DFT results

rev-vdW-DF2 predicts that a PtSSe (Se-Pt-S from the bottom) on PtSe2 bilayer in AbC AbC stacking (atomic planes listed from the bottom, A/B/C for anions, layers strained to share one in-plane unit cell) (remark: not checked against measurements) has a dipole potential step (upper vacuum relative to lower vacuum) of -682.6 mV, a rigid-layer shear (C) mode frequency of 23.9 cm-1 and an interlayer breathing mode of rigid layers of 24.0 cm-1.

rev-vdW-DF2 gives an antiparallel bilayer of H-WTe2 on GaS in AbbA BaB stacking (atomic planes listed from the bottom, A/B/C for anions, layers strained to share one in-plane unit cell) (remark: not checked against measurements) a dipole potential step (upper vacuum relative to lower vacuum) of 19.5 mV, a rigid-layer shear (C) mode frequency of 15.3 cm-1 and an interlayer breathing mode of rigid layers of 27.5 cm-1.